Computed values

WRu3 in Pmm2, orthorhombic by MACE-MPA-0 (machine-learned potential) => ΔH_f -0.02 eV per atom
MgPbCdZnTe4 in P2/m by MACE-MPA-0 (machine-learned potential) => ΔH_f -0.39 eV per atom
BaMg2P2 in I4/mmm, tetragonal by DFT-r2SCAN => ΔH_f -1.10 eV per atom
Li2HfCl6 in R-3 by optB88-vdW => ΔH_f -2.16 eV per atom
TeO2 in Pmc2_1, orthorhombic by DFT-PBEsol (remark: doubtful: it includes the strain energy of another functional's geometry) => ΔH_f -0.82 eV per atom; vs measured: TeO2 (P41212): formation enthalpy -77.3 kcal/mol (298 K)
Sn4Zn2SeTe5 in P3m1, trigonal by DFT-PBEsol => ΔH_f -0.25 eV per atom
CuIrSiS4 in Imma, orthorhombic by DFT-r2SCAN => ΔH_f -0.67 eV per atom
SnAs2O6F2 in P-3m1 by SevenNet-0+D3(BJ) (machine-learned potential) => ΔH_f -1.47 eV per atom
LiYS2 in I-42d by r2SCAN+rVV10 => ΔH_f -1.94 eV per atom
Hf2MoN3 in Immm by DFT-HSE06 => ΔH_f -1.27 eV per atom
SrCu in R-3m, rhombohedral by SevenNet-l3i5 (machine-learned potential) => ΔH_f -0.12 eV per atom
CsKRb2Mg4Sb4 in I4mm, tetragonal by DFT-HSE06 => ΔH_f -0.68 eV per atom